When RbGdSiS4 (P21) is calculated with r2SCAN+rVV10, the crystallographic density D_x is 3.72 g/cm3, the decomposition energy ΔE_d (compound minus competing phases) is -43 meV/atom and the cohesive energy is 4.83 eV atom⁻¹. When RbGdSiS4 (orthorhombic) is measured, the density is 3.696 g/cm³ (single crystal, calculated from X-ray cell).
We ran DFT-PBE on Hf3Ir3Ge2 (Cmcm) and found that its crystallographic density D_x is 14.64 g/cm3, its decomposition energy ΔE_d (compound minus competing phases) is 130 meV/atom, its cohesive energy is 6.80 eV atom⁻¹ and its density of states at the Fermi energy is 0.65 per eV per atom.
When Rb3PtH5 (P4/mbm) is calculated with DFT (r2SCAN), the crystallographic density D_x is 4.26 g/cm3, the decomposition energy ΔE_d (compound minus competing phases) is 4 meV/atom and the cohesive energy is 2.60 eV atom⁻¹.
When NbMo (Cmmm) is calculated with DFT (r2SCAN), the crystallographic density D_x is 9.41 g/cm3, the decomposition energy ΔE_d (compound minus competing phases) is 49 meV/atom, the cohesive energy is 6.11 eV atom⁻¹ and the density of states at the Fermi energy is 0.59 per eV per atom.
When Zr6FeSb (P42/mnm) is calculated with DFT (r2SCAN), the crystallographic density D_x is 7.09 g/cm3, the cohesive energy is 5.36 eV atom⁻¹ and the density of states at the Fermi energy is 0.764 per eV per atom.
When Lu2Ru3B10 (P2/m) is calculated with DFT-PBE, the crystallographic density D_x is 8.71 g/cm3, the decomposition energy ΔE_d (compound minus competing phases) is 141 meV/atom, the cohesive energy is 6.50 eV atom⁻¹ and the density of states at the Fermi energy is 0.36 per eV per atom.
When NbTeSCl2 (Cm) is calculated with r2SCAN+rVV10, the crystallographic density D_x is 4.41 g/cm3, the decomposition energy ΔE_d (compound minus competing phases) is 86 meV/atom and the cohesive energy is 4.09 eV atom⁻¹.
We ran r2SCAN+U on orthorhombic chromium vanadate and found that its crystallographic density D_x is 4.01 g/cm3.
We ran DFT (r2SCAN) on Co2Mn2OS3 (C2) and found that its crystallographic density D_x is 4.11 g/cm3 and its cohesive energy is 4.42 eV atom⁻¹.
We ran DFT (r2SCAN) on defect chalcopyrite ZnGa2S4 (I-4) and found that its crystallographic density D_x is 3.77 g/cm3 and its cohesive energy is 3.60 eV atom⁻¹. In the lab, it shows a density of 3.8 g/cm³ (defect chalcopyrite, structure uncertain).
When ZrIBr (R3m) is calculated with r2SCAN+rVV10, the crystallographic density D_x is 5.92 g/cm3, the decomposition energy ΔE_d (compound minus competing phases) is 38 meV/atom and the cohesive energy is 4.22 eV atom⁻¹.
When ZnSi2S5 (C222) is calculated with DFT (r2SCAN), the crystallographic density D_x is 2.77 g/cm3, the decomposition energy ΔE_d (compound minus competing phases) is 36 meV/atom and the cohesive energy is 3.98 eV atom⁻¹.